DD-PBE0 on HSE06 geometries predicts that the C_Al–La_Al center in alpha-Al2O3 (R-3c) (charge 0, spin 1/2, about C1 symmetry, nucleus: Al with 6 O at 1.76 to 2.05 Å, 2.44 Å from the atom with the most spin) has a ²⁷Al C_Q of -8.41 MHz and an integrated spin magnetization in the atom's Voronoi volume of 0.003 electrons. PBEsol on HSE06 geometries predicts that the S_N–Ti_Al center in wurtzite AlN (P6_3mc) (charge 0, spin 1, about C3v symmetry, nucleus: Al with 4 N at 1.89 to 1.93 Å, 4.35 Å from the atom with the most spin) has a ²⁷Al C_Q of 3.73 MHz and an integrated spin magnetization in the atom's Voronoi volume of 0.008 electrons.